Calculated properties

Q: What does r2SCAN+rVV10 give for the band of the antisymmetric Si-H stretch of SiH2 bonded to Cl and Sn (one mode per cell) at the reacting site after the step SiH2Cl2(g) → SiH2Cl* + Cl* (at the two atoms of one dimer (bare Si and bare Sn)) on otherwise H-covered Si(001)-2×1 (2.4 nm² cell) (remark: not checked against measurements; this method's intensities are noisy on Si and Ge, and weak ones by twofold or more; the product may have lower forms)?
A: The infrared intensity (per cell, field normal to the surface) is 9.8 km/mol.

Q: What does rev-vdW-DF2 give for the band of the Si-O stretch of OH bonded to Si (mixed with the motion of the slab's own bonds; the higher in wavenumber of 2 such; one mode per cell) at the reacting site before the step O-Hf(C5H5)(NMe2)2* → O-HfH(C5H5)(NMe2)* + MeN=CH2 (earlier: HfCp(NMe2)3 binds at O-H and loses NMe2 as HNMe2) on α-cristobalite SiO2(101) with 4.9 single silanols per nm² (1.6 nm² cell) (remark: not checked against measurements)?
A: The infrared intensity (per cell, field normal to the surface) is 57 km/mol.